First-principles data

formula; space group; system; method; result
L-Mg2NF; -; for T = 600 K; r²SCAN; "lattice thermal conductivity (κl) along [100] 7.4 W/m-K; κ_lat (b axis) 7.4 W/m-K; κph ∥ c 5.1 W/m-K"
SrZn2Ti2O7; Imm2; for T = 600 K; r²SCAN; "lattice thermal conductivity (κl) along [100] 3.8 W/m-K; κ_lat (b axis) 2.8 W/m-K; κph ∥ c 2.5 W/m-K"
Mg5CdO6; C2/m; for T = 300 K; r²SCAN; "lattice thermal conductivity (κl) along [100] 9.4 W/m-K; κ_lat (b axis) 8.2 W/m-K; κph ∥ c 10 W/m-K"
SrCa3Ge2; Pmc21; at 300 K; r²SCAN; "lattice thermal conductivity (κl) along [100] 1.4 W/m-K; κ_lat (b axis) 1.2 W/m-K; κph ∥ c 1.4 W/m-K"
Zn2Cr3O8; P63mc; for T = 300 K; r²SCAN+U; "lattice thermal conductivity κL 7.8 W/m-K; phonon thermal conductivity of the isotopically pure crystal 7.9 W/m-K; lattice thermal conductivity including grain-boundary scattering (100 nm grains) 5.0 W/m-K; thermal diffusivity due to phonons 2.6 mm²/s; volumetric heat capacity at constant volume 2.96 MJ/(m³ K); anharmonic phonon line width in % of frequency (heat-capacity-weighted average) 1.8"
Ca2CdP2; Cmc21; for T = 600 K; r²SCAN; "lattice thermal conductivity (κl) along [100] 1.8 W/m-K; κ_lat (b axis) 1.1 W/m-K; κph ∥ c 1.3 W/m-K"
ferrobustamite (Ca5FeSi6O18); -; for T = 600 K; r²SCAN+U; "lattice thermal conductivity (κl) along [100] 2.9 W/m-K; κ_lat (b axis) 1.8 W/m-K; κph ∥ c 2.0 W/m-K"
RaZnAsF; P4/nmm; for T = 300 K; r²SCAN; "lattice thermal conductivity (κl) along [100] 3.9 W/m-K; κ_lat (b axis) 3.9 W/m-K; κph ∥ c 2.5 W/m-K"
SrMg2O3; Immm; at 600 K; r²SCAN; "lattice thermal conductivity (κl) along [100] 5.2 W/m-K; κ_lat (b axis) 6.7 W/m-K; κph ∥ c 4.7 W/m-K"
ordered Hf0.25Zr0.75O2; P-1; for T = 300 K; r²SCAN; "lattice thermal conductivity (κl) along [100] 8.5 W/m-K; κ_lat (b axis) 7.7 W/m-K; κph ∥ c 9.1 W/m-K"
YbIn2Se4; Cccm; at 300 K; r²SCAN+rVV10; "lattice thermal conductivity κL 0.88 W/m-K; phonon thermal conductivity of the isotopically pure crystal 0.88 W/m-K; lattice thermal conductivity including grain-boundary scattering (100 nm grains) 0.71 W/m-K; thermal diffusivity due to phonons 0.59 mm²/s; volumetric heat capacity at constant volume 1.50 MJ/(m³ K); anharmonic phonon line width in % of frequency (heat-capacity-weighted average) 4.0"
BaY2S4; Cmcm; for T = 300 K; r²SCAN+rVV10; "lattice thermal conductivity (κl) along [100] 4.5 W/m-K; κ_lat (b axis) 2.8 W/m-K; κph ∥ c 2.8 W/m-K"
MoSeCl3; C2/c; for T = 300 K; r²SCAN+U+rVV10; "lattice thermal conductivity κL 1.2 W/m-K; phonon thermal conductivity of the isotopically pure crystal 1.2 W/m-K; lattice thermal conductivity including grain-boundary scattering (100 nm grains) 0.98 W/m-K; thermal diffusivity due to phonons 0.79 mm²/s; volumetric heat capacity at constant volume 1.55 MJ/(m³ K); anharmonic phonon line width in % of frequency (heat-capacity-weighted average) 2.1"
SrB2O4; P21/c; for T = 600 K; r²SCAN; "lattice thermal conductivity (κl) along [100] 3.1 W/m-K; κ_lat (b axis) 4.6 W/m-K; κph ∥ c 6.0 W/m-K"
Aurivillius-phase CaBi2Ta2O9; Cmc21; for T = 300 K; r²SCAN; "lattice thermal conductivity κL 1.5 W/m-K; phonon thermal conductivity of the isotopically pure crystal 1.5 W/m-K; lattice thermal conductivity including grain-boundary scattering (100 nm grains) 1.5 W/m-K; thermal diffusivity due to phonons 0.62 mm²/s; volumetric heat capacity at constant volume 2.47 MJ/(m³ K); anharmonic phonon line width in % of frequency (heat-capacity-weighted average) 4.5"
CsAgPSe3; P21/c; for T = 300 K; r²SCAN+rVV10; "lattice thermal conductivity (κl) along [100] 0.50 W/m-K; κ_lat (b axis) 0.35 W/m-K; κph ∥ c 0.39 W/m-K"
ordered Ga0.5Al0.5BO3; R-3; for T = 600 K; r²SCAN; "lattice thermal conductivity (κl) along [100] 10 W/m-K; κ_lat (b axis) 10 W/m-K; κph ∥ c 9.0 W/m-K"
SrVO(PO4); C2/c; for T = 300 K; r²SCAN+U; "lattice thermal conductivity (κl) along [100] 4.1 W/m-K; κ_lat (b axis) 3.4 W/m-K; κph ∥ c 3.8 W/m-K"
zinc-blende GaN; F-43m; at 600 K; r²SCAN; "lattice thermal conductivity κL 100 W/m-K; phonon thermal conductivity of the isotopically pure crystal 120 W/m-K; lattice thermal conductivity including grain-boundary scattering (100 nm grains) 47 W/m-K; thermal diffusivity due to phonons 31 mm²/s; volumetric heat capacity at constant volume 3.29 MJ/(m³ K); anharmonic phonon line width in % of frequency (heat-capacity-weighted average) 0.42"
CdAlAsSe; R3m; for T = 300 K; r²SCAN+rVV10; "lattice thermal conductivity (κl) along [100] 12 W/m-K; κ_lat (b axis) 12 W/m-K; κph ∥ c 9.0 W/m-K"
KBiW2O8; C2/c; for T = 300 K; r²SCAN; "lattice thermal conductivity κL 1.5 W/m-K; phonon thermal conductivity of the isotopically pure crystal 1.5 W/m-K; lattice thermal conductivity including grain-boundary scattering (100 nm grains) 1.4 W/m-K; thermal diffusivity due to phonons 0.63 mm²/s; volumetric heat capacity at constant volume 2.32 MJ/(m³ K); anharmonic phonon line width in % of frequency (heat-capacity-weighted average) 3.3"
As2SeS2; P21/c; for T = 300 K; r²SCAN+rVV10; "lattice thermal conductivity κL 1.5 W/m-K; phonon thermal conductivity of the isotopically pure crystal 1.5 W/m-K; lattice thermal conductivity including grain-boundary scattering (100 nm grains) 1.1 W/m-K; thermal diffusivity due to phonons 0.93 mm²/s; volumetric heat capacity at constant volume 1.58 MJ/(m³ K); anharmonic phonon line width in % of frequency (heat-capacity-weighted average) 1.7"
Y3FeO6; Cmc21; at 600 K; r²SCAN+U; "lattice thermal conductivity (κl) along [100] 2.7 W/m-K; κ_lat (b axis) 2.3 W/m-K; κph ∥ c 3.7 W/m-K"
YbCuW2O8; P2/c; for T = 600 K; r²SCAN; "lattice thermal conductivity (κl) along [100] 1.7 W/m-K; κ_lat (b axis) 0.76 W/m-K; κph ∥ c 1.3 W/m-K"
Zn3Mn9O16; P-4m2; for T = 300 K; r²SCAN+U; "lattice thermal conductivity (κl) along [100] 18 W/m-K; κ_lat (b axis) 18 W/m-K; κph ∥ c 10 W/m-K"
HfH2Te; R3m; for T = 300 K; r²SCAN; "lattice thermal conductivity κL 7.4 W/m-K; phonon thermal conductivity of the isotopically pure crystal 7.5 W/m-K; lattice thermal conductivity including grain-boundary scattering (100 nm grains) 4.9 W/m-K; thermal diffusivity due to phonons 4.0 mm²/s; volumetric heat capacity at constant volume 1.85 MJ/(m³ K); anharmonic phonon line width in % of frequency (heat-capacity-weighted average) 3.5"
Zn2P2Se6; R-3; for T = 300 K; r²SCAN+rVV10; "lattice thermal conductivity (κl) along [100] 1.2 W/m-K; κ_lat (b axis) 1.2 W/m-K; κph ∥ c 0.66 W/m-K"
ordered SrTe0.2Se0.8; I4/m; for T = 600 K; r²SCAN+rVV10; "lattice thermal conductivity κL 3.5 W/m-K; phonon thermal conductivity of the isotopically pure crystal 3.6 W/m-K; lattice thermal conductivity including grain-boundary scattering (100 nm grains) 2.7 W/m-K; thermal diffusivity due to phonons 2.7 mm²/s; volumetric heat capacity at constant volume 1.30 MJ/(m³ K); anharmonic phonon line width in % of frequency (heat-capacity-weighted average) 2.3"
Y2NiPdO6; P21/c; for T = 300 K; r²SCAN+U; "lattice thermal conductivity (κl) along [100] 5.2 W/m-K; κ_lat (b axis) 6.2 W/m-K; κph ∥ c 4.9 W/m-K"
Nb2O3; R-3; for T = 600 K; r²SCAN; "lattice thermal conductivity (κl) along [100] 5.5 W/m-K; κ_lat (b axis) 5.5 W/m-K; κph ∥ c 6.2 W/m-K"
Ca6MnO8; Fm-3m; for T = 600 K; r²SCAN+U; "lattice thermal conductivity κL 4.8 W/m-K; phonon thermal conductivity of the isotopically pure crystal 4.9 W/m-K; lattice thermal conductivity including grain-boundary scattering (100 nm grains) 3.7 W/m-K; thermal diffusivity due to phonons 1.7 mm²/s; volumetric heat capacity at constant volume 2.85 MJ/(m³ K); anharmonic phonon line width in % of frequency (heat-capacity-weighted average) 3.6"
kermesite (Sb2OS2); P-1; for T = 300 K; r²SCAN+rVV10; "lattice thermal conductivity κL 2.1 W/m-K; phonon thermal conductivity of the isotopically pure crystal 2.1 W/m-K; lattice thermal conductivity including grain-boundary scattering (100 nm grains) 1.7 W/m-K; thermal diffusivity due to phonons 1.3 mm²/s; volumetric heat capacity at constant volume 1.65 MJ/(m³ K); anharmonic phonon line width in % of frequency (heat-capacity-weighted average) 2.7"